## Mg4CdS5 (space group R3m)
r2SCAN results
enthalpy of formation: -1.5 eV/atom

## FeSO$_4$ (space group Cmcm, No. 63)
PBEsol results
enthalpy of formation: -1.3 eV/atom
measured: formation enthalpy = -928.85 kJ/mol (298 K)

## Cu$_2$GaVSe$_4$ (space group I-4, No. 82)
PET-OMat-S (machine-learned potential) results
enthalpy of formation: -0.4 eV/atom

## Hf$_2$Zr$_2$TiN$_5$ (space group I4mm, No. 107)
PBE results
remark: doubtful: it includes the strain energy of another functional's geometry
enthalpy of formation: -1.8 eV/atom

## Ti$_3$VS$_5$Se$_3$ (space group P3m1, No. 156)
PBE results
remark: doubtful: it includes the strain energy of another functional's geometry
enthalpy of formation: -1.0 eV/atom

## LaScO$_3$ (space group P3m1, No. 156)
PBE results
enthalpy of formation: -3.3 eV/atom

## WMoTe$_4$ (space group Pm, No. 6)
rev-vdW-DF2 results
remark: doubtful: it includes the strain energy of another functional's geometry
enthalpy of formation: -0.1 eV/atom

## Ta$_3$CN$_2$ (space group Imm2, No. 44), Imm2 atomic arrangement with 33% mixed pairs
SevenNet-l3i5 (machine-learned potential) results
enthalpy of formation: -0.9 eV/atom

## Na2AgCoO3 (space group P-1)
PBE+U results
enthalpy of formation: -1.2 eV/atom

## B1 GeC
r2SCAN+rVV10 results
enthalpy of formation: 1.2 eV/atom

## TaWSe$_2$Te$_2$ (space group P-6m2, No. 187)
rev-vdW-DF2 results
enthalpy of formation: -0.4 eV/atom

## ScB$_2$N$_3$ (space group C2/m, No. 12)
LDA results
remark: doubtful: it includes the strain energy of another functional's geometry
enthalpy of formation: -1.7 eV/atom

## In$_2$GaP$_3$ (space group P3m1, No. 156)
r2SCAN results
enthalpy of formation: -0.4 eV/atom

## GeSi$_5$N$_8$ (space group I-4, No. 82)
r2SCAN results
remark: doubtful: it includes the strain energy of another functional's geometry
enthalpy of formation: -1.0 eV/atom

## PbGa$_4$ (space group P4/nbm, No. 125)
AM05 results
enthalpy of formation: 0.1 eV/atom

## Sr$_2$PbTiO$_6$ (space group P4/mmm, No. 123)
PBEsol results
enthalpy of formation: -2.4 eV/atom